DFT results

ωB97M(2)//PBE0-D3(BJ) predicts that the gas-phase reaction HfCp(OiPr)3 → HfCpH(OiPr)2 + Me2CO (remark: not checked against measurements) has an enthalpy of reaction at 298 K of 201.6 kJ mol⁻¹. B2GP-PLYP-D3(BJ)//ωB97X-D3(BJ) gives the gas-phase dissociative electron attachment e⁻ + GeMe3(OtBu) → GeMe3⁻ + OtBu (remark: not checked against measurements) a thermodynamic threshold (T = 0 K) of 2.95 eV. LAK on r2SCAN geometries predicts that an O atom (bonded to 2 In and 1 Zn; 3.41 Å from the defect) at an O vacancy (charge 0; the missing O was bonded to 2 Ga and 2 Zn; nearest metals Ga at 1.5 Å, Zn at 1.8 Å, Zn at 1.9 Å, Ga at 2.4 Å and Zn at 3.5 Å) in amorphous InGaZnO₄ generated with a cooling rate of 3 K/ps (remark: such values missed their lab check; a learned potential made the glass) has a ¹⁷O NMR quadrupolar coupling parameter C_Q of 4.43 MHz. PBE0-D3(BJ)/SMD//B3LYP-D4 gives the H₃PO₄-induced splitting of the Si–N bond in a water-solvated silicon nitride cluster (Si(NHSiH₃)(OH)₂-NHSiH₃) (3 further explicit waters, etchant at 1 mol/L, associative path) (remark: this method missed its lab check; the change with temperature is unreliable; ωB97M-V's Si-N barriers are far below those from measured etch rates) a log10 of the Eyring rate constant per bond (s⁻¹) at 80 °C and 1 M etchant of 4.9 and a log10 of the Eyring rate constant per bond (s⁻¹) at 160 °C and 1 M etchant of 4.2. r2SCAN gives layered hexagonal (held flat) AlN with Lu on 33.3% of the cation sites (clamped to the wurtzite phase's (0001) plane at +2% biaxial strain, one quasi-random Al32Lu16N48 cell) (remark: not checked against measurements) a unit-cell edge length a of 3.382 Å and a lattice constant c of 4.602 Å. rev-vdW-DF2 gives the reaction hfac* + HCOOH* → Hhfac* + HCOO* on Ru(0001) (Hhfac: hexafluoroacetylacetone (enol), hfac: hexafluoroacetylacetonate) (remark: this method missed its lab check; a lower minimum lies just before the saddle) an ETS − EIS, with the reactants adsorbed separately as the initial state of 0.09 eV. ωB97M(2)//PBE0-D3(BJ) predicts that the gas-phase reaction SiH3(NEt2) → SiH(NEt2) + H2 has an enthalpy of reaction at 298 K of 145.7 kJ mol⁻¹. PBEsol on r2SCAN geometries gives W_Ta in a-Ta₃₆Si₁₄N₅₀ (mean over sites) (remark: not checked against measurements; a learned potential made the glass; only 1 site gave a value; sites were chosen for an easy hop of the host's atom) an energy barrier for hopping into an adjacent Ta vacancy of 1.59 eV. r2SCAN-D4//ωB97X-D3(BJ) gives gaseous SnMe(NMe2)2 (name: bis(dimethylamido)(methyl)tin) (remark: not checked against measurements) an IE_v of 6.42 eV, an adiabatic ionization energy of 6.21 eV, an electron affinity (vertical) of 1.09 eV, an adiabatic electron affinity of 1.81 eV and a vertical detachment energy (VDE) of the anion of 2.09 eV. r2SCAN gives gallium mononitride in P6₃mc (wurtzite structure, in hydrostatic tension) a min. phonon freq. (12% avg. linear strain, small-supercell q-points, excl. Γ acoustic modes, imaginary if < 0) of 2.67 THz. transition-state theory on r2SCAN+rVV10 gives the reaction Hf(NMe2)4 → Hf(NMe2)3* + NMe2* (Hf(NMe2)4 = tetrakis(dimethylamido)hafnium) at a full inhibitor layer of bis(dimethylamino)dimethylsilane (bound by SiMe2(NMe2)2 → SiC4H12N* + C2H6N*; 1.3 per nm²), less one molecule per cell, on clean (001) surface of C54-type TiSi₂ (1.57 nm² cell, gas at 10 Pa) (remark: not checked against measurements; the product can fall back, so it assumes a further step that takes 1 s; the slab has a lower form; with estimated vibrations) a log10 of the net turnover frequency in s⁻¹ at 150 °C, neglecting competing reactions of -0.6, a log10 of the net turnover frequency in s⁻¹ at 250 °C, neglecting competing reactions of -0.2 and a log10 of the net turnover frequency in s⁻¹ at 350 °C, neglecting competing reactions of 0.1. PBEsol on HSE06 geometries predicts that the model's 12 Ga atoms bonded to four O in the amorphous InGaZnO4 in a stack of amorphous InGaZnO₄ capped with amorphous Al₂O₃ (remark: atoms' shifts narrowly missed their lab check; one small model of the interface) has a site-averaged Ga 2p XPS binding energy shift from the mean peak position inside the amorphous InGaZnO₄ (initial-state approximation) of -0.03 eV, a min. initial-state Ga 2p CLS (vs. a-InGaZnO₄ interior average) of -0.84 eV and a maximum Ga 2p binding-energy shift in the initial-state approximation, referenced to the mean in the amorphous InGaZnO₄ interior of 0.36 eV. RPA@PBEsol//r2SCAN+rVV10 predicts that H₂O adsorbate on a fluorinated m-HfO₂(-111) slab, 18.3 F atoms/nm² (coverage 0.76 per nm², intact) (remark: not checked against measurements; the surface is metastable, as it has a lower form; a bond of the surface opens) has an adsorption energy (negative if bound) of -1.07 eV. r2SCAN+rVV10 gives the reaction Al* + 3 CF3COOH(g) → Al vacancy holding 3 H + Al(CF3COO)3(g) at a top Al atom (originally bonded to 3 O) on bare a-Al₂O₃ (1.11 nm² cell) (remark: this method missed its lab check on which materials etch; one patch of a glass that a learned potential made) an overall reaction energy, normalized per atom removed of -2.82 eV. HSE06 on r2SCAN geometries gives a Ga atom (bonded to 4 O; 3.67 Å from the defect) at interstitial H (charge -1; as a hydroxyl; nearest metals Ga at 2.4 Å, Ga at 2.4 Å, Ga at 2.8 Å, Ga at 3.0 Å and Ga at 3.3 Å) in am-Ga₂O₃ (remark: such values missed their lab check; a learned potential made the glass; metals trap two of the electrons, and in HSE06 such forms are almost never as stable as charge +1; includes a lasting rearrangement of the glass) a ⁷¹Ga quadrupolar coupling constant C_Q of -25.2 MHz. r2SCAN+rVV10//rev-vdW-DF2 predicts that dissociation of adsorbed CH₃NH₂ into CH₃NH* and H* on Al-terminated RuAl(100) (remark: not checked against measurements; the program warned about an electronic state) has a surface reaction energy ΔE, each adsorbate in its own cell of -0.02 eV. PBE0-D3(BJ)//ωB97X-D3(BJ) gives the gas-phase dissociative ionization e⁻ + NbCl4(SMe) → NbCl3(SMe) + Cl⁺ + 2 e⁻ (remark: not checked against measurements) a thermodynamic threshold (T = 0 K) of 15.89 eV. rev-vdW-DF2//r2SCAN+rVV10 gives the reaction Ni* + PMe3(g) → Ni(PMe3)* at the added Ni atom (originally bonded to 4 Cl) on NiCl₂ (10-14) with one NiCl₂ unit added (1.44 nm² cell) (remark: not checked against measurements; another spin state is close in energy) a reaction energy of ligand uptake of -2.18 eV. RPBE on rescaled r2SCAN geometries predicts that the N_i-O_i defect pair in aluminium in Fm-3m (108-site supercell) (remark: not checked against measurements; takes r2SCAN's k-mesh correction, which is too large for this functional; the interaction reaches far, so further shells and periodic images may matter; only an order of magnitude, with no vibrational entropy) has a log₁₀ K_pair at 100 °C (dilute-limit equilibrium ratio of pair concentration to the product of isolated-solute concentrations, all per host atom) of 5.1 and a log₁₀ K_pair at 400 °C (dilute-limit equilibrium ratio of pair concentration to the product of isolated-solute concentrations, all per host atom) of 3.2. r2SCAN+rVV10 gives the reaction O-Mo(NMe2)3* → O-MoH(NMe2)2* + MeN=CH2 (β-hydride elimination; following O-H* + Mo(NMe2)4 → O-Mo(NMe2)3* + HNMe2; the grafted Mo is bonded to one O of the surface) on α-cristobalite SiO₂(101) terminated by 4.9 non-geminal single silanol groups per nm² (1.63 nm² cell) a d(Mo–H) at the TS (bond formed) of 1.71 Å, a R(C-H) in the transition-state geometry, bond broken of 1.58 Å, a R(Mo-N) in the transition-state geometry, bond broken of 1.93 Å and a lower-bound estimate of the transition structure's imaginary frequency of 764 cm-1. HSE06 gives polar orthorhombic (Pca21) ZrO2 with La on 6.25% of the cation sites and F on 3.12% of the anion sites (stress-free, one quasi-random Zr30La2O62F2 cell, single domain, axis 1 the long one and 3 along the polarization as counted from fluorite) (remark: not checked against measurements) a piezoelectric modulus d33 of -1.8 pm/V, a piezoelectric modulus d31 of -5.8 pm/V, a piezoelectric modulus d32 of -1.7 pm/V, a piezoelectric modulus d15 of -5.3 pm/V, a piezoelectric modulus d24 of 8.4 pm/V and a piezoelectric strain coefficient d33,f of a laterally clamped film, along c of -3.81 pm/V. r2SCAN-D4//ωB97X-D3(BJ) gives the gas-phase dissociative electron attachment e⁻ + Rh(Me-amd)(C2H4) → Rh(C2H4)⁻ + Me-amd (Me-amd: N,N'-dimethylacetamidinato) (remark: not checked against measurements) a thermodynamic threshold (T = 0 K) of 2.50 eV. PBE0-D3(BJ) on r2SCAN+rVV10 geometries predicts that one NH3 molecule in organosilicate glass (SiCOH) with two methyl groups to three Si (modelled as Si27C18O45H54) (at one cell's bottleneck, centred 1.89 Å from the nearest atom of the undisturbed glass, closest contact H to H 1.87 Å) (remark: not checked against measurements; the glass is a bond-switching model; a lower path may be missing) has a permeation energy barrier ΔE_perm (top of the easiest pathway through the glass, with the free gas as zero) of 0.42 eV and a diffusion activation energy ED (maximum along the most favourable pathway through the glass, measured from the most stable site) of 0.73 eV. r2SCAN predicts that Cr_Pt at the (111) intrinsic stacking fault in platinum in Fm-3m has a QTAIM charge of Cr in the site adjacent to the fault plane of 1.20 e, a nearest-neighbour distance of Cr at the site closest to the fault plane of 2.748 Å, a Bader charge on Cr in the bulk-like region far from the fault of 1.22 e, a dNN(Cr) far from the fault of 2.745 Å and a defect relaxation volume away from the fault, in the bulk-like region of -1.8 Å^3.